Simulation summary

crystal, case, method, remark, result
a free-standing (001) film of 6 cation layers cut from monoclinic (P21/c) Hf0.5Zr0.5O2, "Hf and Zr in alternate planes, with 2 H2O taken up on each face per 27 Å² cell", r2SCAN+rVV10, not checked against measurements; sensitive to the arrangement of H, mean cation q_Bader (cation layer 1 from the higher-E_vac face) 2.66 e; mean cation q_Bader (cation layer 2 from the higher-E_vac face) 2.66 e; mean cation q_Bader (cation layer 3 from the higher-E_vac face) 2.66 e; mean cation q_Bader (cation layer 4 from the higher-E_vac face) 2.66 e; mean cation q_Bader (cation layer 5 from the higher-E_vac face) 2.66 e; mean cation q_Bader (cation layer 6 from the higher-E_vac face) 2.66 e
free-standing (101) slab of tetragonal (P42/nmc) ZrO2 with 5 cation layers, "indexed on a 3.6 × 3.6 × 5.2 Å cell, at +1.5% biaxial strain, bare", r2SCAN+rVV10, not checked against measurements; it may have no barrier to the lower form; only metastable, "mean cation q_Bader (cation layer 1 from the surface, two-face average) 2.65 e; mean cation q_Bader (cation layer 2 from the surface, two-face average) 2.69 e; mean cation q_Bader (cation layer 3 from the surface, two-face average) 2.69 e"
free-standing (101) slab of tetragonal (P42/nmc) HfO2 with 5 cation layers, "indexed on a 3.6 × 3.6 × 5.2 Å cell, with 4 × (O replaced by 2 F) on each face per 45 Å² cell", r2SCAN+rVV10, not checked against measurements; it may have no barrier to the lower form; only metastable, "mean cation q_Bader (cation layer 1 from the surface, two-face average) 2.74 e; mean cation q_Bader (cation layer 2 from the surface, two-face average) 2.67 e; mean cation q_Bader (cation layer 3 from the surface, two-face average) 2.67 e"